First-principles data

- m-HfO₂, Nb_Hf-V_O, charge -1, spin 1, on the O site with 4 Hf at a mean 2.20 Å, about C1 symmetry, nucleus: Hf with 6 O at 2.07 to 2.20 Å, 3.27 Å from the atom with the most spin: DD-PBE0 on HSE06 geometries local spin population from Voronoi analysis 0.039 electrons
- 4H-SiC, substitutional F on the C site neighboring substitutional vanadium on the Si site, 4H polytype, charge +2, spin 1, on the hexagonal site of C and the quasi-cubic site of Si, about C1 symmetry, nucleus: Si with 4 C at 1.86 to 1.89 Å, 3.09 Å from the atom with the most spin: r2SCAN on HSE06 geometries local spin population from Voronoi analysis 0.010 electrons
- Si, S_Si-Zn_Si, charge +1, spin 1/2, about Cs symmetry, nucleus: Si with 3 Si at 2.32 to 2.36 Å and 1 Zn at 2.41 Å, with the most spin, mean of 2 alike: PBEsol on HSE06 geometries (remark: probably depends on the cell's size) local spin population from Voronoi analysis 0.091 electrons